RhPtZn<sub>2</sub> (Fm-3m)
functional: r2SCAN
average volume of rhodium atoms by Bader partitioning: 15.9 Å^3
average volume of platinum atoms by Bader partitioning: 18.5 Å^3
average volume of zinc atoms by Bader partitioning: 10.1 Å^3

FeIr (Pm-3m)
functional: r2SCAN
average volume of iron atoms by Bader partitioning: 9.2 Å^3
average volume of iridium atoms by Bader partitioning: 17.6 Å^3

HfNb<sub>2</sub>Ge (Cmcm)
functional: r2SCAN
average volume of hafnium atoms by Bader partitioning: 15.8 Å^3
average volume of niobium atoms by Bader partitioning: 17.3 Å^3
average volume of germanium atoms by Bader partitioning: 22.5 Å^3

FeNi12Sn3 (P4/mmm)
functional: r2SCAN
average volume of iron atoms by Bader partitioning: 10.2 Å^3
average volume of nickel atoms by Bader partitioning: 11.6 Å^3
average volume of tin atoms by Bader partitioning: 14.7 Å^3

AuTeBr (P2<sub>1</sub>/c)
functional: r2SCAN+rVV10
average volume of gold atoms by Bader partitioning: 23.0 Å^3
average volume of tellurium atoms by Bader partitioning: 30.5 Å^3
average volume of bromine atoms by Bader partitioning: 33.1 Å^3

Cu<sub>2</sub>SnTe<sub>3</sub> (Fdd2)
functional: r2SCAN+rVV10
average volume of copper atoms by Bader partitioning: 17.0 Å^3
average volume of tin atoms by Bader partitioning: 26.6 Å^3
average volume of tellurium atoms by Bader partitioning: 36.3 Å^3

Sc<sub>2</sub>RuAl<sub>3</sub> (P6<sub>3</sub>/mmc)
functional: r2SCAN
average volume of scandium atoms by Bader partitioning: 12.0 Å^3
average volume of ruthenium atoms by Bader partitioning: 34.4 Å^3
average volume of aluminum atoms by Bader partitioning: 14.8 Å^3

cubic strontium nickel tungstate (Fm-3m)
functional: r2SCAN+U
average volume of strontium atoms by Bader partitioning: 15.9 Å^3
average volume of nickel atoms by Bader partitioning: 8.2 Å^3
average volume of tungsten atoms by Bader partitioning: 8.2 Å^3
average volume of oxygen atoms by Bader partitioning: 12.5 Å^3

CsPdHg<sub>3</sub> (Pm-3m)
functional: r2SCAN
average volume of cesium atoms by Bader partitioning: 36.3 Å^3
average volume of palladium atoms by Bader partitioning: 20.0 Å^3
average volume of mercury atoms by Bader partitioning: 33.3 Å^3

BiBO3 (P21/c)
functional: r2SCAN
average volume of bismuth atoms by Bader partitioning: 19.0 Å^3
average volume of boron atoms by Bader partitioning: 1.6 Å^3
average volume of oxygen atoms by Bader partitioning: 15.0 Å^3

Zr<sub>5</sub>W (Cm)
functional: r2SCAN
average volume of zirconium atoms by Bader partitioning: 20.7 Å^3
average volume of tungsten atoms by Bader partitioning: 27.7 Å^3

Hf<sub>3</sub>ZrCo<sub>2</sub> (Fmm2)
functional: r2SCAN
average volume of hafnium atoms by Bader partitioning: 17.8 Å^3
average volume of zirconium atoms by Bader partitioning: 16.7 Å^3
average volume of cobalt atoms by Bader partitioning: 19.3 Å^3

CaZn<sub>2</sub>Ga<sub>4</sub> (C2/m)
functional: r2SCAN
average volume of calcium atoms by Bader partitioning: 13.9 Å^3
average volume of zinc atoms by Bader partitioning: 16.8 Å^3
average volume of gallium atoms by Bader partitioning: 20.4 Å^3

Mg<sub>7</sub>Bi<sub>5</sub> (C2/m)
functional: r2SCAN+rVV10
average volume of magnesium atoms by Bader partitioning: 8.6 Å^3
average volume of bismuth atoms by Bader partitioning: 55.5 Å^3

Sc<sub>6</sub>Ni<sub>2</sub>Ge (Immm)
functional: r2SCAN
average volume of scandium atoms by Bader partitioning: 15.0 Å^3
average volume of nickel atoms by Bader partitioning: 25.3 Å^3
average volume of germanium atoms by Bader partitioning: 35.3 Å^3

AcP<sub>5</sub> (P2<sub>1</sub>/m)
functional: r2SCAN
average volume of actinium atoms by Bader partitioning: 25.3 Å^3
average volume of phosphorus atoms by Bader partitioning: 23.2 Å^3